First-principles data

When Li6TiSi2O9 (Cmc21) (wavelength: 1064) is calculated with at 1064 nm, r²SCAN carried to HSE06's gap by Miller's rule, the highest phase-matchable effective SHG coefficient at 1064 nm is 0.16 pm/V, the squared phase-matched non-linear coefficient over refractive index cubed at 1064 nm is 0.01 pm²/V², the Kurtz–Perry effective NLO coefficient dKP at a fundamental wavelength of 1064 nm is 0.62 pm/V and the largest nonlinear optical coefficient d at 1064 nm with all waves polarised in the same direction is 1.49 pm/V.
We ran at 1064 nm, r²SCAN carried to HSE06's gap by Miller's rule on Li2TaVO6 (R3) (wavelength: 1064) and found that its highest phase-matchable effective SHG coefficient at 1064 nm is 7.27 pm/V, its squared phase-matched non-linear coefficient over refractive index cubed at 1064 nm is 4.87 pm²/V², its Kurtz–Perry effective NLO coefficient dKP at a fundamental wavelength of 1064 nm is 12.34 pm/V and its largest nonlinear optical coefficient d at 1064 nm with all waves polarised in the same direction is 20.34 pm/V.
We ran at 1064 nm, r²SCAN carried to HSE06's gap by Miller's rule on PON (P32) (wavelength: 1064) and found that its highest phase-matchable effective SHG coefficient at 1064 nm is 0.36 pm/V, its squared phase-matched non-linear coefficient over refractive index cubed at 1064 nm is 0.02 pm²/V², its Kurtz–Perry effective NLO coefficient dKP at a fundamental wavelength of 1064 nm is 1.30 pm/V and its largest nonlinear optical coefficient d at 1064 nm with all waves polarised in the same direction is 1.74 pm/V.
When Li2CaTiO4 (I-42m) (wavelength: 1064) is calculated with at 1064 nm, r²SCAN carried to HSE06's gap by Miller's rule, the highest phase-matchable effective SHG coefficient at 1064 nm is 0.00 pm/V, the squared phase-matched non-linear coefficient over refractive index cubed at 1064 nm is 0.00 pm²/V², the Kurtz–Perry effective NLO coefficient dKP at a fundamental wavelength of 1064 nm is 2.98 pm/V and the largest nonlinear optical coefficient d at 1064 nm with all waves polarised in the same direction is 4.07 pm/V.
We ran at 1064 nm, r²SCAN carried to HSE06's gap by Miller's rule on KCdAs3O6 (P3) (wavelength: 1064) and found that its highest phase-matchable effective SHG coefficient at 1064 nm is 10.68 pm/V, its squared phase-matched non-linear coefficient over refractive index cubed at 1064 nm is 15.27 pm²/V², its Kurtz–Perry effective NLO coefficient dKP at a fundamental wavelength of 1064 nm is 10.17 pm/V and its largest nonlinear optical coefficient d at 1064 nm with all waves polarised in the same direction is 14.81 pm/V.